Within r²SCAN+rVV10, rhombohedral Au$_{3}$AgS$_{2}$ (R$\bar{3}$m) is found to have a nearest-neighbour bond length d(Au–S) of 2.30 Å and a nearest-neighbour bond length d(Ag–S) of 2.44 Å.
monoclinic C$_{7}$H$_{8}$S (P2$_{1}$/c) was studied in r²SCAN+rVV10, where its formation energy equals -0.04 eV per atom.
Within r²SCAN shifted to the HSE06 gap, tetragonal Cu$_{2}$CaSrF$_{8}$ (I$\bar{4}$) is found to have an absorption threshold for vertical transitions at α = 1 μm⁻¹ of 5.23 eV, a calculated E$_{onset}$ − E$_{g}$ of 0.08 eV, an absorption threshold for vertical transitions at α = 10 μm⁻¹ of 7.32 eV, an absorption coefficient at 589 nm from direct transitions of 0.00 per μm and an ideal solar cell efficiency η (thickness L = 0.5 μm, direct absorption) of 0.0 %.
monoclinic SnCrTe$_{3}$ (P2$_{1}$/m) was studied in r²SCAN+rVV10, where its C$_{46}$ equals -1.3 GPa.
Within r²SCAN, Pt2AuIn (I4/mmm) is found to have a Drude plasma frequency of 6.61 eV, an rms Fermi velocity ⟨v_F²⟩^(1/2) of 10.1 ×10⁵ m/s, a resistivity–mean free path product (ρλ) of 12.0 ×10⁻¹⁶ Ω m², an ω$_{p}$,min of 5.66 eV, a plasma frequency along the direction where it is highest of 8.19 eV and a product of bulk resistivity and mean free path (ρ$_{0λ}$) along the optimal axis of 8.04 ×10⁻¹⁶ Ω m².
Within r²SCAN, tetragonal Rh$_{2}$NbTa$_{5}$ (P$\bar{4}$m2) is found to have a C$_{11}$ of 467 GPa, a C$_{12}$ of 115 GPa, a C$_{13}$ of 120 GPa, a C$_{33}$ of 463 GPa, a C$_{44}$ of 86.4 GPa and a C$_{66}$ of 84.9 GPa.
Within r²SCAN, tetragonal Sn$_{3}$Pt$_{12}$Nb (P4/mmm) is found to have a ⟨V$_{Bader}$⟩(Nb) of 11.5 Å³, a ⟨V$_{Bader}$⟩(Pt) of 17.2 Å³ and a ⟨V$_{Bader}$⟩(Sn) of 13.8 Å³.
tetragonal Zn$_{2}$NaRbF$_{6}$ (P4/mmm) was studied in HSE, where its calculated electronic band gap equals 6.09 eV.
Within HSE, orthorhombic In$_{4}$SrSe$_{7}$ (Pmn2$_{1}$) is found to have a calculated electronic band gap of 2.11 eV.
Within r²SCAN, tetragonal Ir$_{2}$VTi (P4/mmm) is found to have an unscreened intraband plasma energy of 4.82 eV, a ħω of the lowest plasmon of 12.90 eV, a solar-weighted absorptance of an optically thick sample of 40 %, a daylight transmission at 10 nm thickness of 12 % and a mean imaginary dielectric constant ε₂ due to interband transitions at wavelengths of 800 to 2500 nm of 33.
monoclinic LiSr$_{2}$BeB$_{3}$O$_{8}$ (P2$_{1}$/c) was studied in r²SCAN, where its electron effective mass along an axis tilted 5 degrees from [101] equals 0.52 m_e, its effective mass of electrons along the crystallographic b axis equals 0.57 m_e and its electron effective mass along an axis tilted 18 degrees from [10$\bar{1}$] equals 0.64 m_e.
triclinic C$_{5}$H$_{12}$Cl$_{2}$N$_{4}$OZn (P$\bar{1}$) was studied in r²SCAN+rVV10, where its C$_{11}$ equals 16.2 GPa, its C$_{12}$ equals 11.3 GPa, its C$_{13}$ equals 4.0 GPa, its C$_{22}$ equals 31.1 GPa, its C$_{23}$ equals 12.9 GPa and its C$_{33}$ equals 24.8 GPa.
orthorhombic Au$_{3}$Ca$_{2}$ (Immm) was studied in r²SCAN, where its C$_{44}$ equals 19.2 GPa, its C$_{55}$ equals 25.5 GPa and its C$_{66}$ equals 40.0 GPa.
Within r²SCAN, monoclinic K$_{2}$SbB$_{3}$O$_{8}$ (P2$_{1}$/c) is found to have a hole effective mass at 4° from the normal to the bc plane of 23 m_e and a hole effective mass along the b axis of 29 m_e.
D022-Al$_{3}$Sc was studied in r²SCAN, where its optical reflectivity R at 450 nm equals 60 %, its optical reflectivity R at 550 nm equals 53 %, its optical reflectivity R at 633 nm equals 43 % and its optical reflectivity R at 650 nm equals 42 %.
monoclinic Pt$_{8}$Pd$_{2}$Ta (C2/m) was studied in r²SCAN, where its bulk modulus B$_{0}$ equals 250 GPa.
rhombohedral MgTl$_{2}$GeCl$_{6}$ (R$\bar{3}$) was studied in r²SCAN+rVV10, where its size of the Cl NMR quadrupolar coupling C$_{Q}$ equals 17.2 MHz and its highest Cl NQR frequency equals 8.60 MHz.
Within r²SCAN, orthorhombic Ga$_{2}$Ag$_{4}$Mg (Fddd) is found to have an interband imaginary permittivity ε″ at 3 eV of 7.8 and an interband imaginary permittivity ε″ at 5 eV of 2.9.
ZrNbAu (P4/nmm) was studied in r²SCAN, where its C$_{11}$ equals 210 GPa, its C$_{12}$ equals 108 GPa, its C$_{13}$ equals 119 GPa, its C$_{33}$ equals 232 GPa, its C$_{44}$ equals 39.5 GPa and its C$_{66}$ equals 64.2 GPa.
Within r²SCAN, orthorhombic NiNb$_{6}$C$_{4}$ (Cmcm) is found to have a principal component of the electric field gradient at the nickel site of -3.11 ×10²¹ V/m², an asymmetry parameter of the electric field gradient at Ni of 0.36, a size of the Ni NMR quadrupolar coupling C$_{Q}$ of 12.2 MHz and a highest Ni NQR frequency of 6.21 MHz.
trigonal Eu$_{2}$TeI$_{2}$ (P$\bar{3}$m1) was studied in r²SCAN+rVV10 shifted to the HSE06 gap, where its ordinary refractive index at 589 nm equals 2.87 and its c-axis refractive index at 589 nm equals 2.44.
Rb5AuO (C2/c) was studied in r²SCAN, where its Rb 4p PDOS per atom integrated over occupied states equals 6.0, its occupied Rb 4p band center relative to the Fermi level equals -12.87 eV, its Au 5d PDOS per atom integrated over occupied states equals 9.9, its occupied Au 5d band center relative to the Fermi level equals -3.96 eV, its O 2p PDOS per atom integrated over occupied states equals 5.3 and its occupied O 2p band center relative to the Fermi level equals -1.65 eV.
CsSrScBr6 (P-31c) was studied in r²SCAN+rVV10, where its ab-plane hole mass equals 18 m_e and its m*$_{h}$,∥c equals 21 m_e.
Within HSE, trigonal KRbSeS (P3m1) is found to have a calculated electronic band gap of 2.03 eV.